Compound	System	Method	Remark	Al 2p3/2 binding energy (referenced to the vacuum level of the adsorbate-free surface, calibrated to one measured line) [eV]
amorphous Al2O3 with a surface fluorine density of 7.2 nm⁻²	Al atom (bonded to 2 C, and to F of the surface) of intact adsorbed AlEt3, areal coverage of 0.90 per square nanometer	PBEsol ΔSCF on r²SCAN+rVV10 geometries	its lab check passed, but had no case like this; one small patch, and a learned potential made the glass; the surface is metastable, as it has a lower form; partly dissociated, with a bond stretched by over 18%; its calibration, in a metal, may not carry over; a bond of the surface opens	80.21